Computed values

carbon (space group Fd-3m, no. 227), defect pair of a substitutional S dopant and a substitutional S dopant, charge -1, spin 1/2, about Cs symmetry, nucleus: S with 6 C at 1.66 to 2.10 Å and 1 S at 2.35 Å, part of the defect and with the most spin; HSE06 (remark: the isotropic part lacks core polarization); isotropic ³³S hyperfine constant 251 MHz; dipolar part T of the ³³S hyperfine tensor (A∥ = A_iso + 2T) 28.0 MHz
BN (space group F-43m), O on N's site next to S on N's site, charge +1, spin 1/2, about Cs symmetry, nucleus: S with 4 B at 1.70 to 1.79 Å, part of the defect, 1.7 Å from the atom with the most spin; PBEsol on HSE06 geometries (remark: this charge is never the stable one; the isotropic part lacks core polarization); isotropic ³³S hyperfine constant -4.59 MHz; dipolar part T of the ³³S hyperfine tensor (A∥ = A_iso + 2T) -0.51 MHz
monoclinic gallia, defect pair of a S dopant on an O site and a S dopant on an O site, charge +1, spin 1/2, on the O site with 3 Ga at a mean 1.91 Å and the O site with 3 Ga at a mean 1.91 Å, about Ci symmetry, nucleus: S with 3 Ga at 2.22 to 2.36 Å and 1 S at 2.44 Å, part of the defect and with the most spin, mean of 2 alike; r2SCAN on HSE06 geometries (remark: this charge is never the stable one; the isotropic part lacks core polarization); isotropic ³³S hyperfine constant 126 MHz; dipolar part T of the ³³S hyperfine tensor (A∥ = A_iso + 2T) 36.4 MHz
4H-silicon carbide (space group P6_3mc, no. 186), defect pair of a S dopant on a C site and a Si monovacancy, 4H polytype, charge 0, spin 1, on the hexagonal site of C and the hexagonal site of Si, about Cs symmetry, nucleus: S with 3 Si at 2.16 to 2.17 Å, part of the defect, 3.04 Å from the atom with the most spin; r2SCAN on HSE06 geometries (remark: the isotropic part lacks core polarization); isotropic ³³S hyperfine constant -5.27 MHz; dipolar part T of the ³³S hyperfine tensor (A∥ = A_iso + 2T) 0.23 MHz
hexagonal gallium(III) nitride, defect pair of a S dopant on a N site and a N monovacancy, charge +1, spin 1/2, about C1 symmetry, nucleus: S with 4 Ga at 2.26 to 2.34 Å, part of the defect, 3.61 Å from the atom with the most spin; r2SCAN on HSE06 geometries (remark: the isotropic part lacks core polarization); isotropic ³³S hyperfine constant -1.68 MHz; dipolar part T of the ³³S hyperfine tensor (A∥ = A_iso + 2T) -0.37 MHz
diamond cubic silicon (space group Fd-3m, no. 227), substitutional S dopant, charge +1, spin 1/2, about Td symmetry, nucleus: S with 4 Si at 2.44 Å, part of the defect, 2.44 Å from the atom with the most spin; PBEsol on HSE06 geometries (remark: the isotropic part lacks core polarization); isotropic ³³S hyperfine constant 263 MHz; dipolar part T of the ³³S hyperfine tensor (A∥ = A_iso + 2T) 0.00 MHz
monoclinic zirconium oxide (space group P2_1/c, no. 14), S dopant on an O site, charge +1, spin 1/2, on the O site with 3 Zr at a mean 2.09 Å, about C1 symmetry, nucleus: S with 2 O at 2.34 to 2.60 Å and 4 Zr at 2.45 to 2.94 Å, part of the defect and with the most spin; PBEsol on HSE06 geometries (remark: this charge is never the stable one; the isotropic part lacks core polarization); isotropic ³³S hyperfine constant 26.5 MHz; dipolar part T of the ³³S hyperfine tensor (A∥ = A_iso + 2T) 52.3 MHz
monoclinic hafnium dioxide (space group P2_1/c, no. 14), defect pair of a Ba dopant on a Hf site and a S dopant on an O site, charge -1, spin 1/2, on the O site with 3 Hf at a mean 2.08 Å, about C1 symmetry, nucleus: S with 2 O at 2.31 to 2.54 Å, 3 Hf at 2.45 to 2.71 Å and 1 Ba at 2.97 Å, part of the defect and with the most spin; HSE06 (remark: this charge is never the stable one; the isotropic part lacks core polarization); isotropic ³³S hyperfine constant 33.3 MHz; dipolar part T of the ³³S hyperfine tensor (A∥ = A_iso + 2T) 60.6 MHz